Simulation summary

| crystal | space group | case | theory | remark | result |
|---|---|---|---|---|---|
| gas-phase electron-impact dissociative ionization CF3CO + e⁻ → O⁺ + CF3C + 2e⁻ | - | parent molecule: trifluoroacetyl radical | PBE0-D3(BJ)//ωB97X-D3(BJ) | not checked against measurements | 0 K thermochemical limit for the reaction 21.95 eV |
| 2H-aluminum nitride | - | N vacancy (V_N), net spin 1 μB at charge 0 and 0 μB at charge -1 | HISS | the spin is unsure; such barriers missed their lab check, and real ones can be far lower | classical activation energy for electron capture at charge 0, from the CC diagram 0.03 eV; Marcus electron-capture barrier, q = 0 0.03 eV |
| gas-phase protolysis Cu(Me-amd) + HI → CuI + HMe-amd | - | HMe-amd: N,N'-dimethylacetamidine, Me-amd: N,N'-dimethylacetamidinate | ωB97X-D3(BJ) | - | molar reaction entropy ΔrS at T = 298 K and p = 1 bar 13.0 J/(mol K); vibrational zero-point term in ΔrH 17.9 kJ/mol |
| Al(C2H5)Cl2* → Al(C2H5)Cl* + Cl* reaction on RuAl(100) | - | - | non-spin-polarized r2SCAN+rVV10//rev-vdW-DF2 | the same calculation in rev-vdW-DF2 missed its lab check; these minima needn't be the lowest | forward activation energy from the local minimum immediately preceding the transition state 0.649 eV; reverse activation barrier from the local minimum immediately after the transition state 0.051 eV |
| zinc blende ZnSe | - | Sn incorporated on the Zn sublattice (Sn_Zn) | DFT-HSE06 | - | nearest-neighbour distance dNN of Sn (neighbour: Se), charge +1 2.66 Å; off-center displacement of Sn (charge state +1) 0.05 Å; nearest-neighbour distance dNN of Sn (neighbour: Se), charge 0 2.71 Å; off-center displacement of Sn (charge state 0) 0.72 Å |
| HF/In2O3(111) (bixbyite phase, coverage 5.1 nm⁻², clean starting surface) | - | 1.78 nm² cell | r2SCAN+rVV10 | a rebuilt layer, which a real surface needn't reach | mean atoms-in-molecules (AIM) charge by Bader partitioning for added F with In coordination number 1 -0.78 e; average F–In bond length of added F bonded to 1 In 2.052 Å |
| reaction Ti(CH3CH(CH2)CH3)I3* → Ti(CH3C(CH2)CH3)I3* + H* on Al-terminated γ-TiAl(110) | - | - | r2SCAN+rVV10//rev-vdW-DF2 | the same calculation in rev-vdW-DF2 missed its lab check; the slab's lower magnetic state isn't used; further bonds break past the saddle | intrinsic activation energy of the surface step, from the adsorbed reactant 1.16 eV |
| a 2-atom Rh cluster on bare TiC(100) | - | lowest flat-lying form | r2SCAN+rVV10 | - | shortest Rh-Rh internuclear distance in the cluster 2.83 Å; closest contact with a surface C atom 1.94 Å; Q_Bader of the cluster -0.26 e; Hirshfeld-partitioned net spin moment on the supported cluster 0.0 Bohr magnetons; E_adh (vs. isolated cluster at its as-adsorbed geometry, positive if bound) 7.43 eV |
| Rh(CH2CHCCH2)Cp adsorbed on Rh(211) | - | - | r2SCAN+rVV10//rev-vdW-DF2 | the same calculation in rev-vdW-DF2 missed its lab check; the slab's lower magnetic state isn't used | formation energy with Rh(s), CH4(g) and H2(g) as reference states 7.57 eV |
| amorphous Ga2O3 | - | O atom (bonded to 3 Ga; 2.71 Å from the defect) at interstitial H (charge -1; as H on metal; nearest metals Ga at 1.5 Å, Ga at 2.3 Å, Ga at 3.0 Å, Ga at 3.4 Å and Ga at 3.5 Å) | DFT-r2SCAN | not checked against measurements; a learned potential made the glass; usually not the lowest form at this charge; includes a lasting rearrangement of the glass; without the cell's charged background, about 0.2 eV higher per unit of positive charge; with the core hole its sign may differ | initial-state ΔBE(O 1s) vs. the O mean in the defect-free film -0.18 eV; initial-state O 1s core-level binding energy shift relative to the same atom in the defect-free structure 0.04 eV |
| beta-Si3N4 | P63/m | Rh on Si's site, net spin 3 μB at charge -2 and 2 μB at charge -3, in a metastable form at charge -3 | DFT-HSE06 | one charge is never the lowest (negative U); such barriers missed their lab check, and real ones can be far lower | Marcus electron-capture barrier, q = -2 0.00 eV |
| α-phase Al2O3(0001) surface after hydroxylation, with an areal density of bridging OH of 15.3 nm⁻² | - | reaction O-H* + SiMe3(NMe2) → O-SiMe3* + HNMe2 (first ligand exchange), 1.37 nm² cell | ωB97M-V//r2SCAN+rVV10 | not checked against measurements | adsorption energy prior to reaction, negative for binding -0.87 eV; reaction energy ΔE, separated reactants → separated products -0.62 eV |
| a-SiO2 (4.1 OH/nm²) | - | etch step (*O)2SiCl2 + HCl(g) → (*O)SiCl3 + *OH (HCl breaking the Si-O back bond; once the site has reacted with 1 HCl), at the Si that starts bonded to O at 1.60, O at 1.61, Cl at 2.03 and Cl at 2.04 Å, whose 1.61 Å bond breaks, 1.45 nm² cell | HSE06-D3(BJ)//r2SCAN+rVV10 with a CCSD(T) cluster correction | not checked against measurements; one patch of a glass that a learned potential made; one site of one small amorphous model; the surface is metastable, as it has a lower form | pre-reaction adsorption energy (negative = favorable) -0.41 eV; reaction energy ΔEr (product relative to isolated reactants) 0.00 eV |
| single Si adatom on bare C54-TiSi2(001) | - | - | r2SCAN+rVV10 | the thin slab distorts; the surface is metastable, as it has a lower form | shortest distance to an Si atom at the transition state of the lowest-barrier hop 2.25 Å; perpendicular height at the transition state for the most favourable hop, referenced to the clean surface's highest atom 1.75 Å; net atomic charge from Bader analysis at the saddle of the easiest hop -0.06 e; magnitude of the adatom's Hirshfeld magnetic moment (spin only) at the easiest hop's transition state 0.00 Bohr magnetons |
| the gas-phase reaction ZrCl3(OCH2CF3) → ZrCl3 + OCH2CF3 | - | - | ωB97M(2)//PBE0-D3(BJ) | not checked against measurements | bond dissociation energy at 298 K (as an enthalpy) 487.3 kJ/mol |
| Pca2_1 HfO2:(Al,Ti) with 6.25% Al and 3.12% Ti on the cation sublattice and 1.56% charge-compensating V_O on the O sublattice | - | stress-free, one quasi-random Hf29Al2TiO63 cell, uniform polarization reversal through the tetragonal structure | r2SCAN+rVV10 | not checked against measurements; the tetragonal structure is distorted | ferroelectric switching barrier 71.6 meV per formula unit; total energy change on polarization reversal with the dopant configuration frozen 43.3 meV per formula unit; Psp (half the switching charge along c) 45.5 μC/cm2 |